the gas-phase reaction GaH2(SH) → GaH + H2S was studied in transition-state theory on r2SCAN-D4//PBE0-D3(BJ) (remark: not checked against measurements), where its log10 of the high-pressure rate constant in s⁻¹ (200 °C) equals -9.8, its log10 of the high-pressure rate constant in s⁻¹ (300 °C) equals -5.7 and its log10 of the high-pressure rate constant in s⁻¹ (400 °C) equals -2.7.
Within transition-state theory on PBE0-D3(BJ), the gas-phase reaction Hf(tBu)(NMe2)3 → HfH(NMe2)3 + Me2C=CH2 (remark: not checked against measurements) is found to have a log10 of the high-pressure rate constant in s⁻¹ (200 °C) of -2.5, a log10 of the high-pressure rate constant in s⁻¹ (300 °C) of 0.2 and a log10 of the high-pressure rate constant in s⁻¹ (400 °C) of 2.2.